{"formula": "Nb4C3N", "sg": "Cmmm", "xc": "DFT-LDA", "average volume per atom [Å³/atom]": 10.8}
{"formula": "TaRu5Si4", "sg": "P4/mmm, No. 123", "xc": "optB88-vdW", "average volume per atom [Å³/atom]": 13.4}
{"formula": "Ga5Al2PAs6", "sg": "R3m", "xc": "GGA-PBEsol", "average volume per atom [Å³/atom]": 22.3}
{"formula": "VAu4", "sg": "C2/m", "xc": "PET-OMat-S (machine-learned potential)", "average volume per atom [Å³/atom]": 17.1}